HSE06 hybrid DFT predicts that SnZnCs2S4 (Fddd, No. 70) has a calculated least direct gap of 3.65 eV and a calculated band gap with spin-orbit coupling of 3.61 eV. DFT-LDA predicts that HgPd5 (Cm, No. 8) has a bulk modulus of 205 GPa. an estimate of Ce³⁺'s light (r2SCAN+U ΔSCF and a learned potential's force constants, scaled to measurement) gives LuGdO3 (Pnma, No. 62) an estimated energy of Ce³⁺'s 5d-4f emission of 3.29 eV. r2SCAN+D4 gives GaGe2Si15Te2 (C2/m) a formation energy of -0.03 eV/atom. HSE06 hybrid DFT gives Zn3NiMgLi (P3m1, No. 156) a calculated band gap of 0.00 eV. r2SCAN+rVV10 predicts that In2TlF7 (Immm, No. 71) has a calculated band gap of 4.28 eV. HSE06 hybrid DFT predicts that zircon-type YAsO4 (I41/amd) has a least vertical distance from the electrons' band to the next, near its edge, in HSE06, up to 5 eV of 1.95 eV. r2SCAN meta-GGA gives AlFeSi (Fdd2, No. 43) (elements: Al and Fe) an energy of the cheapest swap of Al and Fe of 2.20 eV.